WTeS on MoSSe / r2SCAN+rVV10 with HSE06 band edges (remark: this method failed a lab check: barrier for holes) / valence band step from the top layer to the bottom layer 0.424 eV
Ta (110) on SrHfO$_3$ (001) / r2SCAN+rVV10 (remark: this method failed a lab check: work of separation) / work of separation (WoS) 2.15 J/m²
Nd$_2$O$_2$S (0001)/Ge (111) heterojunction / r2SCAN+rVV10 with HSE06 band edges (remark: 4f levels left out) / valence band step from the substrate to the film -1.03 eV / conduction band step from the substrate to the film 2.19 eV
Mg$_2$PN$_3$ (100) on CuGaTe$_2$ (110) / r2SCAN+rVV10 / work of separation (WoS) 0.366 J/m² / shortest film–substrate distance 2.89 angstrom / interface dipole Δ -1.14 eV